DFT results

According to BLYP, geikielite (TiMgO3) has a highest phonon at Γ with LO-TO splitting of 767 cm⁻¹. According to DFT (r2SCAN), B1 RbBr has a highest phonon at Γ with LO-TO splitting of 124 cm⁻¹ and a LO phonon at Γ of 124 cm⁻¹. When it is measured, the zone-centre LO phonon is 127 cm⁻¹ (infrared reflectivity oscillator fit). At the revPBE+D3 level, rutile ZnF2 (P4_2/mnm) shows a highest phonon at Γ with LO-TO splitting of 492 cm⁻¹. According to r2SCAN0, 3C-SiC (F-43m) has a highest phonon at Γ with LO-TO splitting of 1016 cm⁻¹ and a LO phonon at Γ of 1016 cm⁻¹. Experiment gives it a zone-centre LO phonon of 972.7 cm⁻¹ (3C, zero-pressure intercept of fit to pressure data, Raman scattering). According to HSE06+D3, alpha-MoO3 (Pnma) (remark: D3 may have made this false) has a highest phonon at Γ with LO-TO splitting of 1110 cm⁻¹. According to r2SCAN+D4, chalcopyrite SnZnP2 (I-42d) has a highest phonon at Γ with LO-TO splitting of 364 cm⁻¹. At the r2SCAN+rVV10 level, AlTa4C3 MAX phase (remark: the same as without the splitting, since it is a metal in r²SCAN+rVV10) shows a highest phonon at Γ with LO-TO splitting of 686 cm⁻¹. At the HSE06+D3 level, B1 MgS shows a highest phonon at Γ with LO-TO splitting of 428 cm⁻¹ and a LO phonon at Γ of 428 cm⁻¹. In the lab, it shows a zone-centre LO phonon of 430 cm⁻¹ (NaCl type). At the optB88-vdW level, rock-salt EuS (Fm-3m) (remark: the same as without the splitting, since it is a metal in optB88-vdW) shows a highest phonon at Γ with LO-TO splitting of 206 cm⁻¹. Measurements on it find a zone-centre LO phonon of 278 cm⁻¹ (cubic, 2 K, IR measurement). According to r2SCAN+D3, trigonal ZrLi2F6 has a highest phonon at Γ with LO-TO splitting of 642 cm⁻¹. According to PET-OMAD, harmonic, on a structure that the potential relaxed and DFT didn't, diamond cubic Si (Fd-3m) (remark: the same as without the splitting, since it has no polar mode) has a highest phonon at Γ with LO-TO splitting of 506 cm⁻¹. When Si (Fd-3m) is measured, the zone-centre LO phonon is 15.53 THz (degenerate LO and TO at zone centre). According to r2SCAN+D4, SnZrS3 (Pnma) has a highest phonon at Γ with LO-TO splitting of 337 cm⁻¹. At the DFT (PBEsol) level, rock-salt RbCl shows a highest phonon at Γ with LO-TO splitting of 169 cm⁻¹ and a LO phonon at Γ of 169 cm⁻¹. Experimentally, RbCl (Fm-3m) has a zone-centre LO phonon of 173 cm⁻¹ (NaCl structure, 80 K, inelastic neutron scattering). According to DFT (r2SCAN), TbPO4 (I41/amd) has a highest phonon at Γ with LO-TO splitting of 1179 cm⁻¹. According to DFT (r2SCAN), 2H-WSe2 has a highest phonon at Γ with LO-TO splitting of 308 cm⁻¹. At the revPBE+D3 level, pyrochlore Ti2Y2O7 shows a highest phonon at Γ with LO-TO splitting of 772 cm⁻¹.